First-principles data

Q: What does PBEsol give for Pd2Au3CuSn6 (C2/m)?
A: The lowest Γ-point phonon frequency excluding acoustic modes (imaginary reported as negative) is 34.14 cm⁻¹.

Q: What does HSE06 give for the (111) surface of Sc6Si2C (Fm-3m) (10.0 Å film)?
A: The electronic DOS in a window of about ±0.2 eV centered on the Fermi energy is 0.675 states/eV per atom.

In the lab, V (Im-3m) shows a = 3.024 Å (bcc) and a density of 6.12 g/cm³ (bcc, 293 K).
Task: estimate the PBEsol result for body-centered cubic vanadium.
Answer: a-axis lattice constant 2.958 Å, calculated density 6.536 g/cm^3, average nearest-neighbor distance 2.562 Å and shortest interatomic contact 2.562 Å

Q: What does HSE06 give for the (100) surface of CaRhPtGa2 (P4/nmm) (6.4 Å film) (remark: doubtful)?
A: The electronic DOS in a window of about ±0.2 eV centered on the Fermi energy is 0.233 states/eV per atom.

Q: What does PET-OMat-S (machine-learned potential) give for La3CuAl3Si2 (P-62m)?
A: The mean atomic volume is 22.0 Å3/atom.

Task: estimate the r2SCAN result for Al3Sb2As (Cmcm).
Answer: mean bond length at the Sb site for 6-fold coordination 2.865 Å

Q: What does mBEEF give for a Cl-on-Te substitution (Cl_Te) (site 5 of 7) in MgCd5ZnTe7 (R3m) (1 in 21) (remark: doubtful: it includes the strain energy of another functional's geometry)?
A: The ΔE_sub is 0.25 eV.

Task: estimate the HSE06 result for the (100) surface of RaI4 (P-1) (5.8 Å film).
Answer: EA 4.04 eV

Task: estimate the optPBE-vdW result for Ti3Ni2Si4 (C2/m).
Answer: electronic DOS in a window of about ±0.4 eV centered on the Fermi energy 0.536 states/eV per atom

Q: What does PBEsol give for Sc2Ag2CrW3O16 (P-4m2)?
A: The hole effective mass m_h* harmonically averaged over directions is 1.932 m_0.

Task: estimate the PET-OMAD-S (machine-learned potential) result for PdPtGe (P4/nmm).
Answer: lowest Γ-point phonon frequency excluding acoustic modes (imaginary reported as negative) 50.36 cm⁻¹

Q: What does r2SCAN give for the (110) surface of Cd2ZnSe3 (Cmc21) (4.1 Å film)?
A: The EA is 3.48 eV.